At the r2SCAN+rVV10 level, the band of the bend of SiH bonded to three Si (2 modes per cell) at the reacting site after the step Ge2H6(g) → Ge2H5* + H* (at neighbouring atoms of two dimers in one row (bare Si and bare Si)) on Si(001)-2×1 surface without adsorbates (2.4 nm² surface cell) (remark: the product may have lower forms) shows a mean harmonic wavenumber weighted by IR intensity of 627 1/cm and an ω_harm (D in place of H) of 461 1/cm.
According to r²SCAN, Ta at the coincidence interface of Ru(0001) with Ta-terminated WC-type TaN(0001) (one solute atom per 1.01 nm², matched at 16:13 surface cells, rotated by 13.9°, TaN strained by 2.2% and 2.2%) (remark: not checked against measurements; an idealized interface, with no sites tried inside the TaN; the host has moments that may be an artifact; the conductor would break within itself first) has a ΔE_seg^s, bulk Ru substitutional site → Ru fracture surface (negative if segregation is favored) of -0.54 eV.
According to PBE0-D3(BJ)//ωB97X-D3(BJ), the gas-phase dissociative electron attachment e⁻ + In(CH2SiMe3)Cl2 → InCl2⁻ + CH2SiMe3 (remark: not checked against measurements) has a thermochemical threshold E_th(0 K) of -0.55 eV.
At the HSE06 on r2SCAN geometries level, an O atom (bonded to 4 Zn; 3.93 Å from the defect) at interstitial H (charge -1; as a hydroxyl; nearest metals Zn at 2.3 Å, Zn at 2.3 Å, Zn at 2.6 Å, Zn at 2.7 Å and Zn at 2.9 Å) in amorphous In-Zn-O with In:Zn = 1:5 (remark: such values missed their lab check; a learned potential made the glass; it may ionize in a larger cell; metals trap two of the electrons, and in HSE06 such forms are almost never as stable as charge +1) shows a C_Q(¹⁷O) of -1.78 MHz.
According to PBE0-D3(BJ)//ωB97X-D3(BJ), the gas-phase dissociative electron attachment e⁻ + Co(CO)3 → Co(CO)2⁻ + CO (remark: not checked against measurements; a ground state's spin is unsure) has a thermochemical threshold E_th(0 K) of 0.55 eV.
At the HSE06 on r2SCAN geometries level, an O atom (bonded to 1 In and 2 Zn; 2.87 Å from the defect) at an O vacancy holding two H (charge +2; as one H on metal and a hydroxyl; the missing O was bonded to 1 In and 2 Zn; nearest metals Zn at 1.9 Å, In at 2.2 Å, Zn at 2.4 Å, In at 3.1 Å and Zn at 3.6 Å) in amorphous In-Ga-Zn-O (In:Ga:Zn = 2:1:3) (remark: such values missed their lab check; a learned potential made the glass; the sign means little, as η is near 1) shows a C_Q(¹⁷O) of 2.35 MHz.
According to r2SCAN+rVV10, an unsupported (101) nanosheet comprising 8 cationic layers of orthorhombic Pca21-HfO2 (polar axis: c, biaxial strain: -3%, adsorbates: none, face labels: by as-cut polarization) (remark: not checked against measurements; the film left that phase as it relaxed, and what it became depends on the search) has a ⟨d_bond⟩ in cation layer 1 from the P+ face of 2.052 angstrom, a ⟨d_bond⟩ in cation layer 2 from the P+ face of 2.099 angstrom, a ⟨d_bond⟩ in cation layer 3 from the P+ face of 2.107 angstrom, a ⟨d_bond⟩ in cation layer 4 from the P+ face of 2.106 angstrom, a ⟨d_bond⟩ in cation layer 5 from the P+ face of 2.105 angstrom and a ⟨d_bond⟩ in cation layer 6 from the P+ face of 2.107 angstrom.
At the B2GP-PLYP-D3(BJ)//ωB97X-D3(BJ) level, gaseous SeMeCl (name: chloro(methyl)selenium) (remark: not checked against measurements) shows an IE_v of 8.82 eV, an ionization energy (adiabatic) of 8.74 eV and an adiabatic electron affinity of 1.44 eV.
At the r2SCAN+rVV10 level, the reaction Si-C + NH3 → Si-NH2 + H-C of one molecule with one Si-C bond in amorphous SiBCN with 8% H (modelled as Si28B24N54C8H10) (at one 1.82 Å bond picked as typical, with the attacked Si bonded to 3 N and 1 C, and the leaving C to 2 B and 2 Si at angles of 104°, 111° and 119° to the bond, in the product) (remark: the glass is a bond-switching model; other bonds change too) shows a Bader atomic charge Q of the attacked silicon centre of 3.11 e, a Bader charge on the leaving C atom of -2.10 e, an AIM charge on the nitrogen atom from the reactant molecule of -1.66 e and a Bader effective charge of the H atom that undergoes transfer of 0.04 e.
According to transition-state theory on r2SCAN+rVV10, the reaction Mo(cht)(CO)3 → Mo(cht)(CO)2* + CO (Mo(cht)(CO)3 = tricarbonyl(cycloheptatriene)molybdenum) at a full inhibitor layer of bis(dimethylamino)dimethylsilane (bound by SiMe2(NMe2)2 + H* → SiC4H12N* + C2H7N; 2.1 per nm²), less one molecule per cell, on amorphous SiO2 with 4.1 OH per nm² (1.45 nm² cell, gas at 10 Pa) (remark: not checked against measurements; one patch of a glass that a learned potential made; the reference layer relaxed to a lower form; the separated products may be too high; the slab has a lower form; with estimated vibrations) has an E_A (Arrhenius) for volatile product desorption at 250 °C of 0.47 eV, a lg(A/s⁻¹), desorption of the gaseous product, T = 250 °C of 13.6 and a log10 k_des (k_des in s⁻¹) for the gaseous product at 250 °C of 9.0.
At the ωB97X-D3(BJ) level, gaseous IrBr4⁻ (triplet, anion of: iridium tetrabromide) shows a Hirshfeld charge of the iridium atom of 0.12 e, a charge on each bromine atom by Hirshfeld partitioning of -0.28 e, a Hirshfeld atomic spin population of iridium of 1.49 and a Hirshfeld atomic spin population of each Br of 0.13.
At the LAK ΔSCF on r2SCAN geometries level, an In atom (with a share of the trapped electrons; neighbours O at 2.14, 2.15, 2.31 and 2.33 Å; nearest metal In at 3.04 Å; 2.55 Å from the defect) at interstitial H (charge -1; as a hydroxyl; nearest metals In at 2.5 Å, In at 2.6 Å, In at 2.7 Å, Zn at 2.8 Å and In at 2.8 Å) in amorphous In-Ga-Zn oxide (In:Ga:Zn = 3:1:1) (remark: not checked against measurements; a learned potential made the glass; metals trap two of the electrons, and in HSE06 such forms are almost never as stable as charge +1; includes a lasting rearrangement of the glass; without the cell's charged background, about 0.2 eV higher per unit of positive charge) shows a ΔE_B(In 3d) with respect to the pristine-film In average of -0.40 eV.
At the scalar-relativistic PBE0 level, a free pair of neutral tellurium and lanthanum atoms (lowest electronic state found, head-on collision, vs. center-of-mass energy) (remark: not checked against measurements) shows a distance of closest approach r_0 at E = 1 eV of 2.117 angstrom, a distance of closest approach r_0 at E = 3 eV of 2.050 angstrom, a distance of closest approach r_0 at E = 10 eV of 1.892 angstrom, a distance of closest approach r_0 at E = 30 eV of 1.650 angstrom, a distance of closest approach r_0 at E = 100 eV of 1.320 angstrom and a distance of closest approach r_0 at E = 300 eV of 1.022 angstrom.
According to r2SCAN+rVV10, wurtzite GaN with Ca on 16.7% of the cation sites and Zr on 16.7% of the cation sites (stress-free, one quasi-random Ga32Ca8Zr8N48 cell, single domain) (remark: not checked against measurements) has an e33 piezoelectric coefficient of 1.50 C m⁻², an e31 piezoelectric coefficient of -0.61 C m⁻², an e15 piezoelectric coefficient of -0.31 C m⁻² and a thin-film piezoelectric stress constant e31,f (clamped) of -1.40 C m⁻².
At the transition-state theory on rev-vdW-DF2//r2SCAN+rVV10 level, the reaction Zr(NMe2)4 → C8H23N4Zr* + H* (by C-H scission; Zr(NMe2)4 = tetrakis(dimethylamido)zirconium) at a full inhibitor layer of butanethiol (bound by BuSH → C4H9S* + ½ H2; 6.1 per nm²), less one molecule per cell, on bare Cu(111) slab (cell footprint 1.48 nm², gas pressure set to 10 Pa) (remark: not checked against measurements; a product has no bond to the surface, and might desorb; with estimated vibrations) shows a base-10 logarithm of the reverse rate coefficient in s⁻¹ at 250 °C of 0.1.
According to non-spin-polarized r2SCAN+rVV10//rev-vdW-DF2, the reaction cyclo[C(CHCH)CHCHCHCH]* → cyclo[C(CCH)CHCHCHCH]* + H* on CoAl(110) (remark: the same calculation in rev-vdW-DF2 missed its lab check; these minima needn't be the lowest) has an E_TS − E_min, with min the local minimum just before the transition state of 0.587 eV and a reverse barrier from the local minimum just after the transition state of 0.982 eV.
At the rev-vdW-DF2 level, cyclo[C(C(CH3)2)CHCHC(CH3)CHCH]* + O* → cyclo[C(C(CH2)(CH3))CHCHC(CH3)CHCH]* + OH* on Ru(10-11) shows a r(C···H) of the scissile bond in the transition structure of 1.39 angstrom, a r(H···O) of the newly forming bond in the transition structure of 1.34 angstrom, a ν_imag of the transition state (magnitude, slab frozen) of 1424 1/cm, a net QTAIM charge on the adsorbate in the transition state of -1.19 e and a ZPVE correction to the forward barrier height of -0.15 eV.
At the RPBE level, Cu grain boundary diffusion along the Σ9 (221)[1-10] symmetric tilt boundary in fcc Al (remark: the same calculation in r2SCAN missed its lab check) shows a migration barrier of the Cu_Al–V_Al complex in the [1-10] direction of 0.46 eV, a migration barrier of the Cu_Al–V_Al complex in the [11-4] direction of 0.79 eV, an E_m of the Cu interstitial/interstitialcy along [1-10] of 0.44 eV and an E_m of the Cu interstitial/interstitialcy along [11-4] of 0.92 eV.
According to HSE06 (relaxed in HSE06), O_i in a-InGaZnO4 (at a site where it rests at charge 0 as a peroxide ion, with O bonded to Zn at 2.05 Å, Ga at 2.07 Å, and O bonded to Ga at 1.95 Å, Zn at 2.10 Å, In at 2.28 Å, Fermi level at the conduction band minimum, against ½O2) (remark: a learned potential made the glass; not checked against measurements, and a related check on crystals missed; one site in one model) has an E_f (q = 0) of 1.12 eV, an E_f (q = -1) of -0.02 eV and an E_f (q = -2) of -1.25 eV.
At the HSE06-D3(BJ)//r2SCAN+rVV10 level, the reaction N-H* + Hf(NMe2)4 → N-Hf(NMe2)3* + HNMe2 (Hf(NMe2)4 = tetrakis(dimethylamido)hafnium) on AlN(0001) surface terminated by NH2 on three quarters of the top Al and by NH3 on the remaining quarter (surface cell area 1.00 nm²) (remark: r2SCAN+rVV10 missed its lab check on barriers; crowded by its periodic images; the polar slab has an unscreened field) shows a surface reaction barrier starting from the adsorbed state of 0.74 eV and an E_TS relative to the separated reactants of -0.06 eV.
At the HSE06 level, a water interstitial (H2O or 2 OH) in amorphous In-Ga-Zn oxide of atomic ratio In:Ga:Zn = 2:1:2 (at a site beside a void where it rests at charge 0 as two hydroxyls, with O bonded to In at 2.19 Å, Zn at 2.24 Å, In at 2.28 Å, and O bonded to Zn at 2.07 Å, Zn at 2.15 Å, In at 2.23 Å, Fermi level at the conduction band minimum, against water vapour) (remark: a learned potential made the glass; not checked against measurements, and a related check on crystals missed; without dispersion; one site in one model) shows an E_f (q = 0) of -0.57 eV.
According to r2SCAN+rVV10, one Pd atom on suspended single-layer 1H-WSe2 with a vacancy cluster of one W plus its six nearest-neighbour Se atoms (remark: not checked against measurements; the empty opening is metastable; leaving the opening costs more) has a permeation barrier across the sheet, referenced to the landing site of 0.00 eV and an E_b for penetration through the sheet, from the most stable site of 0.12 eV.
According to ωB97M-V//PBE0-D3(BJ), the gas-phase reaction TaHCl4 → TaCl4 + H (remark: not checked against measurements) has a bond dissociation energy at 298 K (as an enthalpy) of 237.1 kJ mol⁻¹, a Gibbs free energy change of the reaction at 298 K and 1 bar of 203 kJ mol⁻¹, a Gibbs free energy change of the reaction at 500 K and 1 bar of 179 kJ mol⁻¹ and a Gibbs free energy change of the reaction at 700 K and 1 bar of 156 kJ mol⁻¹.
At the r²SCAN level, an added nitrogen atom in amorphous WSi2 (in one cell, at the highest saddle of the easiest endless path, with nearby atoms Si 1.75, Si 1.77, W 1.98 Å away) (remark: a learned potential made the glass) shows a net Bader charge of the nitrogen atom of -1.96 e, a partial atomic volume Ω_N (rough estimate) of 6.7 Å3 and a largest displacement of any host atom (here Si) of 0.61 angstrom.